{"compound": "amorphous In-Ga oxide (In:Ga = 1:2)", "system": "In atom (neighbours O at 2.03, 2.14, 2.16, 2.16, 2.20 and 2.34 Å; nearest metal Ga at 2.99 Å; 3.33 Å from the defect) at interstitial H (charge +1; as a hydroxyl; nearest metals Ga at 2.6 Å, Ga at 2.6 Å, Ga at 2.7 Å, Ga at 3.1 Å and In at 3.3 Å)", "method": "HSE06 ΔSCF on r2SCAN geometries", "remark": "not checked against measurements; a learned potential made the glass; includes a lasting rearrangement of the glass; without the cell's charged background, about 0.2 eV higher per unit of positive charge", "core-level In 3d binding-energy shift (relative to its element's mean in the defect-free film) [eV]": -0.23}
{"compound": "amorphous In-Ga-Zn-O (In:Ga:Zn = 3:1:1)", "system": "In atom (with a share of the trapped electrons; neighbours O at 2.10, 2.12 and 2.21 Å; nearest metal Ga at 2.85 Å; 1.4 Å from the defect) at an O vacancy (charge 0; the missing O was bonded to 1 In and 2 Ga; nearest metals In at 1.4 Å, Ga at 1.8 Å, Ga at 2.3 Å, In at 3.5 Å and In at 3.5 Å)", "method": "HSE06 ΔSCF on r2SCAN geometries", "remark": "not checked against measurements; a learned potential made the glass; it may ionize in a larger cell", "core-level In 3d binding-energy shift (relative to its element's mean in the defect-free film) [eV]": -0.80}
{"compound": "amorphous In-Ga-Zn-O (In:Ga:Zn = 2:1:3)", "system": "In atom (neighbours O at 2.11, 2.11, 2.13, 2.17, 2.20 and 2.31 Å; nearest metal Zn at 2.95 Å), sample 4, generated by quenching, no defect introduced", "method": "HSE06 ΔSCF on r2SCAN geometries", "remark": "not checked against measurements; a learned potential made the glass", "core-level In 3d binding-energy shift (relative to its element's mean in the defect-free film) [eV]": -0.74}
{"compound": "amorphous In-Ga-Zn-O (In:Ga:Zn = 5:1:6)", "system": "In atom (with a share of the trapped electrons; neighbours O at 2.06, 2.17, 2.35 and 2.48 Å; nearest metal In at 2.73 Å; 4.89 Å from the defect) at interstitial H (charge -1; as a hydroxyl; nearest metals Zn at 2.6 Å, In at 2.7 Å, Ga at 2.8 Å, Zn at 2.8 Å and In at 2.8 Å)", "method": "r2SCAN ΔSCF", "remark": "not checked against measurements; a learned potential made the glass; it may ionize in a larger cell; metals trap two of the electrons, and in HSE06 such forms are almost never as stable as charge +1; without the cell's charged background, about 0.2 eV higher per unit of positive charge", "core-level In 3d binding-energy shift (relative to its element's mean in the defect-free film) [eV]": -0.51}